Q: What does LAK on r2SCAN geometries give for 4H-SiC (P63mc) doped with sulfur to 1.3×10²¹ cm⁻³ (2.78% of the silicon sites) (periodic array of neutral dopants, hexagonal site beside 4 C, at the undoped r2SCAN lattice, site symmetry m, no SOC) (remark: not checked against measurements; another form is close in energy, and other methods may prefer it)?
A: The doping-induced shift of the fourth-lowest split conduction-band-edge level is 0.499 eV and the weight in the spectral function of the fourth-lowest split conduction-band-edge level is 21 %.

Q: What does HSE06 on r2SCAN geometries give for zinc-blende SiC (3C, F-43m) with 3.12% Ti substitution on the C sublattice (1.5×10²¹ dopants/cm³) (neutral dopant in a 3m configuration, repeated periodically, cell clamped at the dopant-free r2SCAN lattice, SO coupling ignored) (remark: not checked against measurements; the conduction band edge is ill-defined)?
A: The doping-induced shift of the fourth-lowest split conduction-band-edge level is 0.912 eV and the weight in the spectral function of the fourth-lowest split conduction-band-edge level is 9 %.

Task: estimate the TASK on r2SCAN+rVV10 geometries result for 2H-MoTe2 (P63/mmc) with Ru on 4.17% of the Mo sites (5.4×10²⁰ cm⁻³) (bulk layered crystal, periodic array of neutral dopants, at the undoped r2SCAN+rVV10 lattice, site symmetry mm2, no spin-orbit coupling) (remark: not checked against measurements; another form is close in energy, and other methods may prefer it).
Answer: doping-induced shift of the fourth-lowest split conduction-band-edge level 0.129 eV and weight in the spectral function of the fourth-lowest split conduction-band-edge level 22 %